Calculated properties

Formula, Case, Theory, Remark, Result
GeSe2 glass, one Kr atom, r2SCAN on r2SCAN+rVV10 geometries, "not checked against measurements; a learned potential made the glass; in some cells one of the path's saddles is unconfirmed, so the barrier may be too low", "overall permeation barrier along the optimal minimum-energy path (MEP) through the glass, referenced to the isolated gas species (5-cell median) 1.19 eV"
amorphous GeS2, one H2O molecule, r2SCAN on r2SCAN+rVV10 geometries, "not checked against measurements; a learned potential made the glass; in some cells a lower path may be missing, or what the saddle joins is unconfirmed, or the barrier is only a lower bound for its path, or one of the path's saddles is unconfirmed, so the barrier may be too low, or the top is approximate, as no saddle converged", "overall permeation barrier along the optimal minimum-energy path (MEP) through the glass, referenced to the isolated gas species (5-cell median) 0.09 eV; median E_a for diffusion (highest transition state on the easiest route through the glass vs. the most stable site, n = 5 cells) 0.52 eV"